Calculated properties

Formula; Symmetry; Case; Theory; Result
α-quartz SiO2; P3221; F on O's site next to P on Si's site, charge 0, C1 symmetry; RPBE at r²SCAN's lattice; "average distance between the defect P atom and 3 neighboring O atoms 1.647 Å; bond length r(F–Si) in the defect centre 1.591 Å"
alpha-aluminium oxide; R-3c; P_Al, C3 geometry, q = +2; HSE06 at r²SCAN's lattice; average distance between the defect P atom and 3 neighboring O atoms 1.685 Å